Calculated properties

Compound  Space group  System  Theory  Remark  Result
α-quartz SiO2  -  (V_O–S_O) defect complex, spin state with total moment 1 μB for defect charge -1 and 0 μB for defect charge -2, metastable form of the defect at charge -2  HISS  the same atoms are lower as another defect; such values missed their lab check  lattice relaxation energy in charge state -1, starting from the relaxed structure of charge state -2 2.31 eV; HR factor, q = -1, starting at the q = -2 geometry 63; ħΩ (charge -1, -1/-2 configuration coordinate) 33 meV; lattice relaxation energy in charge state -2, starting from the relaxed structure of charge state -1 1.56 eV; HR factor, q = -2, starting at the q = -1 geometry 33; ħΩ (charge -2, -1/-2 configuration coordinate) 41 meV
monoclinic HfO2  -  Sc_Hf, total spin moment of 2 μB in the +1 charge state and 1 μB in the 0 charge state  DD-r2SCAN  the same atoms are lower as another defect; from an extrapolated curve; such values missed their lab check  lattice relaxation energy in charge state +1, starting from the relaxed structure of charge state 0 1.13 eV; HR factor, q = +1, starting at the q = 0 geometry 32
beta-Ga2O3  -  Te_O, O site with Ga coordination number 3 and average bond distance 1.91 Å, supercell moment 1 μB for charge +5, 0 μB for charge +4  r2SCAN  it has rearranged away from the named sites; one charge is never the lowest (negative U); the same atoms are lower as another defect; an unsure charge correction; such values missed their lab check  lattice relaxation energy in charge state +5, starting from the relaxed structure of charge state +4 1.10 eV; HR factor, q = +5, starting at the q = +4 geometry 40; ħΩ (charge +5, +5/+4 configuration coordinate) 22 meV; lattice relaxation energy in charge state +4, starting from the relaxed structure of charge state +5 1.20 eV; HR factor, q = +4, starting at the q = +5 geometry 47; ħΩ (charge +4, +5/+4 configuration coordinate) 21 meV
sapphire (Al2O3)  -  Ir_i, spin state with total moment 0 μB for defect charge +3 and 1 μB for defect charge +2, metastable form of the defect at charge +3  r2SCAN  the same atoms are lower as another defect; such values missed their lab check  lattice relaxation energy in charge state +3, starting from the relaxed structure of charge state +2 1.87 eV; HR factor, q = +3, starting at the q = +2 geometry 26; ħΩ (charge +3, +3/+2 configuration coordinate) 66 meV; lattice relaxation energy in charge state +2, starting from the relaxed structure of charge state +3 1.87 eV; HR factor, q = +2, starting at the q = +3 geometry 28; ħΩ (charge +2, +3/+2 configuration coordinate) 60 meV
Si-I  -  (Te_Si–Au_Si) defect complex, total spin moment of 2 μB in the +1 charge state and 1 μB in the 0 charge state  HSE06  the spin is unsure; such values missed their lab check  lattice relaxation energy in charge state +1, starting from the relaxed structure of charge state 0 0.16 eV; HR factor, q = +1, starting at the q = 0 geometry 11; ħΩ (charge +1, +1/0 configuration coordinate) 14 meV; lattice relaxation energy in charge state 0, starting from the relaxed structure of charge state +1 0.16 eV; HR factor, q = 0, starting at the q = +1 geometry 11; ħΩ (charge 0, +1/0 configuration coordinate) 14 meV
4H-SiC  P63mc  Ir_i, total spin moment of 0 μB in the +3 charge state and 1 μB in the +2 charge state  DD-r2SCAN  one charge is never the lowest (negative U); such values missed their lab check  lattice relaxation energy in charge state +3, starting from the relaxed structure of charge state +2 0.55 eV; HR factor, q = +3, starting at the q = +2 geometry 9.9; ħΩ (charge +3, +3/+2 configuration coordinate) 50 meV; lattice relaxation energy in charge state +2, starting from the relaxed structure of charge state +3 0.40 eV; HR factor, q = +2, starting at the q = +3 geometry 8.3; ħΩ (charge +2, +3/+2 configuration coordinate) 41 meV
baddeleyite (ZrO2)  -  Te_O, O site with Zr coordination number 4 and average bond distance 2.21 Å, supercell moment 0 μB for charge +6, 1 μB for charge +5  DD-r2SCAN  it has rearranged away from the named sites; one charge is never the lowest (negative U); an unsure charge correction; such values missed their lab check  lattice relaxation energy in charge state +6, starting from the relaxed structure of charge state +5 1.79 eV; lattice relaxation energy in charge state +5, starting from the relaxed structure of charge state +6 2.23 eV
wurtzite GaN  -  Mo_i, total spin moment of 2 μB in the +2 charge state and 1 μB in the +1 charge state  DD-r2SCAN  such values missed their lab check  lattice relaxation energy in charge state +2, starting from the relaxed structure of charge state +1 0.70 eV; HR factor, q = +2, starting at the q = +1 geometry 38; ħΩ (charge +2, +2/+1 configuration coordinate) 16 meV; lattice relaxation energy in charge state +1, starting from the relaxed structure of charge state +2 0.70 eV; HR factor, q = +1, starting at the q = +2 geometry 36; ħΩ (charge +1, +2/+1 configuration coordinate) 16 meV
β-Si3N4  -  Rh_Si, total spin moment of 1 μB in the -4 charge state and 0 μB in the -5 charge state  HISS  an unsure charge correction; such values missed their lab check  lattice relaxation energy in charge state -4, starting from the relaxed structure of charge state -5 0.99 eV; HR factor, q = -4, starting at the q = -5 geometry 28; ħΩ (charge -4, -4/-5 configuration coordinate) 29 meV; lattice relaxation energy in charge state -5, starting from the relaxed structure of charge state -4 1.21 eV; HR factor, q = -5, starting at the q = -4 geometry 26; ħΩ (charge -5, -4/-5 configuration coordinate) 42 meV